{"formula": "PbNiC2O6", "sg": "R-3m", "case": "at 5 GPa", "xc": "PBEsol+DMFT", "maximum long-time d-shell magnetic moment in the paramagnetic phase [μ_B]": 1.852, "maximum instantaneous local moment of a d shell [μ_B]": 1.891}
{"formula": "In3MnSr", "sg": "Pm-3m", "case": "-1% strain applied along the [001] axis", "xc": "PBEsol+DMFT", "maximum long-time d-shell magnetic moment in the paramagnetic phase [μ_B]": 3.000, "maximum instantaneous local moment of a d shell [μ_B]": 3.296}
{"formula": "IrCoSb2O8", "sg": "P-1", "case": "(010) in-plane biaxial strain of -1.5%", "xc": "PBEsol+DMFT", "maximum long-time d-shell magnetic moment in the paramagnetic phase [μ_B]": 0.142, "maximum instantaneous local moment of a d shell [μ_B]": 1.234, "quasiparticle mass enhancement factor m*/mb": 1.071}
{"formula": "CoCr8", "sg": "I4/mmm", "case": "(001) in-plane biaxial strain of +4.5%", "xc": "PBEsol+DMFT", "maximum long-time d-shell magnetic moment in the paramagnetic phase [μ_B]": 0.999, "maximum instantaneous local moment of a d shell [μ_B]": 2.074}